{"formula": "slab model of the orthorhombic Pca21 ZrO2 (011) surface (free-standing, 3 cation layers)", "case": "polar axis [001], no adsorbates, faces labeled by the initial (as-cut) polarization direction", "xc": "HSE06 on r²SCAN+rVV10 geometries", "remark": "not checked against measurements; the film left that phase as it relaxed, and what it became depends on the search; the k-mesh can miss a band edge", "ionization potential E_vac − E_VBM at the positively polarized surface [eV]": 6.87, "IP (P⁻ surface) [eV]": 8.31, "electron affinity (EA) on the face with positive polarisation charge [eV]": 1.81, "electron affinity χ of the negatively poled surface [eV]": 3.25, "calculated E_gap (counting any surface states) [eV]": 5.06}
{"formula": "slab model of the orthorhombic Pbcn HfO2 (111) surface (free-standing, 4 cation layers)", "case": "pristine surface, indexed using lattice parameters 4.9, 5.7 and 5.2 Å", "xc": "r²SCAN+rVV10", "remark": "the same calculation in HSE06 missed its lab check; it may have no barrier to the lower form; only metastable; the k-mesh can miss a band edge", "E_vac − E_VBM(bulk) averaged over both surfaces [eV]": 7.85}